Computed values

Formula; Symmetry; System; Method; Remark; Surface energy [J m-2]
VSn; I4/mmm; (001) surface, 7.4 Å film; BLYP; doubtful: it includes the strain energy of another functional's geometry; 0.3
tetragonal AcZnAsO; No. 129; (101)-oriented surface, thickness t = 11.3 Å; HSE06; -; 0.8
rhombohedral UPt; No. 166; (11-20)-oriented surface, thickness t = 5.7 Å; HSE06; doubtful: it includes the strain energy of another functional's geometry; 1.2
hexagonal ScTi2Zn6; No. 191; (10-10)-oriented surface, thickness t = 19.1 Å; HSE06; doubtful: it includes the strain energy of another functional's geometry; 1.7
Cu2SnTe3; Imm2; (010) surface, 6.4 Å film; r2SCAN; -; 0.3
cubic RuPdP; No. 216; (110)-oriented surface, thickness t = 9.8 Å; HSEsol; doubtful: it includes the strain energy of another functional's geometry; 1.9
tetragonal HoTiGe; No. 129; (001)-oriented surface, thickness t = 7.6 Å; PET-OMat-S (machine-learned potential); -; 0.5
tetragonal HfPdNi; No. 107; (110)-oriented surface, thickness t = 9.3 Å; mBEEF; doubtful: it includes the strain energy of another functional's geometry; 1.5